Simulation summary

Ag2CdZn3AlGaS8 (P1); r2SCAN+SOC (remark: doubtful: it includes the strain energy of another functional's geometry); alloy formation enthalpy from the P1 parent compounds Ag2CdZn3Ga2S8 and Ag2CdZn3Al2S8 0.322 meV per atom